Calculated properties

| crystal | symmetry | observed | theory | result |
|---|---|---|---|---|
| Ba₂IrSiO₆ | #225 | - | DFT-r2SCAN | volume 11.9 Å3/atom |
| Rb-Ag-Al compound RbAg₃Al₂ | #63 | - | DFT-r2SCAN | theoretical density 5.57 g/cm^3; formation energy ΔEcp relative to the most competing phases -25 meV per atom; crystal binding energy relative to isolated atoms 2.86 eV atom⁻¹; density of states at the Fermi level 0.26 per eV per atom |
| Ba(ClO4)2 | Fddd | - | G0W0 from r²SCAN (with r²SCAN's spin-orbit coupling added) | calculated spin-orbit-corrected G0W0 minimum direct gap 10.00 eV; calculated G0W0+SOC direct–fundamental gap difference 0.00 eV |
| KNa2VO4 | I-42m | - | r²SCAN+rVV10 | shear modulus of elasticity 20 GPa; modulus of elasticity 54 GPa |
| ilmenite-type lithium metaarsenate | - | LiAsO3 (C2/c): density = 3.66 g/cm³ (single crystal, pycnometry) | HSE06+D3 | calculated minimum direct energy gap 6.48 eV; theoretical density 4.74 g/cm^3; formation energy ΔEcp relative to the most competing phases -59 meV per atom |
| Pd-Cu-Cd compound Pd₂CuCd | #123 | - | DFT-r2SCAN | theoretical density 10.75 g/cm^3; formation energy ΔEcp relative to the most competing phases -2 meV per atom; crystal binding energy relative to isolated atoms 3.60 eV atom⁻¹; density of states at the Fermi level 0.23 per eV per atom |
| adamite (Zn₂(AsO₄)(OH)) | - | - | r²SCANh | calculated bandgap 3.85 eV |
| stannite-type Cu₂HgSnTe₄ | - | - | DFT-PBEsol | shear modulus of elasticity 20 GPa; modulus of elasticity 52 GPa |
| Li4CoSbO6 | C2 | - | r²SCAN+U+rVV10 | net magnetic moment μ 0.00 μB/atom |
| La-Au-Ga compound LaAu₃Ga₄ | #123 | - | r²SCAN+rVV10 | volume 19.9 Å3/atom |
| Ca₂In₂SeS₄ | #164 | - | r²SCAN+rVV10 | shear modulus of elasticity 17 GPa; modulus of elasticity 46 GPa |
| UTcC2 | Pnma | - | DFT-r2SCAN | shear modulus of elasticity 135 GPa; modulus of elasticity 346 GPa |